| Crystal | System | Functional | Remark | Quadrupole coupling C_Q of ¹⁷O [MHz] |
|---|---|---|---|---|
| amorphous ternary oxide containing indium and zinc in a mole ratio of 1 to 2 | O atom (bonded to 3 In and 1 Zn; 2.57 Å from the defect) at interstitial H (charge +1; as a hydroxyl; nearest metals Zn at 2.5 Å, Zn at 2.5 Å, In at 2.7 Å, In at 2.9 Å and Zn at 3.1 Å) | LAK on r2SCAN geometries | such values missed their lab check; a learned potential made the glass; includes a lasting rearrangement of the glass | 0.84 |